formula	symmetry	system	method	remark	A_iso(²⁹Si) [MHz]	²⁹Si dipolar hyperfine coupling T (A∥ = a_iso + 2T) [MHz]
diamond cubic silicon	Fd-3m	Au_Si–B_Si center, charge 0, spin 1, about C1 symmetry, nucleus: Si with 4 Si at 2.35 to 2.39 Å, 3.6 Å from the atom with the most spin	PBEsol on HSE06 geometries	the ground state is unsure; the isotropic part lacks core polarization	-17.6	-2.88
4H-SiC	P63mc	N on C's site next to a vacancy of Si, 4H polytype, charge -2, spin 1/2, on the hexagonal site of C and the quasi-cubic site of Si, about C1 symmetry, nucleus: Si with 4 C at 1.83 to 1.90 Å, 1.83 Å from the atom with the most spin, the lower in isotropic coupling's size of 2 such	HSE	the isotropic part lacks core polarization	32.0	0.90
beta-Si3N4	P63/m	Ge on N's site, charge +2, spin 1/2, on the N site with 3 Si at a mean 1.73 Å, about C1 symmetry, nucleus: Si with 3 N at 1.70 to 1.71 Å and 1 Ge at 2.23 Å, 2.23 Å from the atom with the most spin	PBEsol on HSE06 geometries	this charge is never the stable one; the isotropic part lacks core polarization	-11.5	-3.58
alpha-quartz SiO2	P3221	As on Si's site next to Mg on Si's site, charge 0, spin 1/2, about C1 symmetry, nucleus: Si with 4 O at 1.61 to 1.63 Å, 3.77 Å from the atom with the most spin	DD-PBE0 on HSE06 geometries	HSE06, which gave the structure, may spread the hole too far; the isotropic part lacks core polarization	12.6	-1.18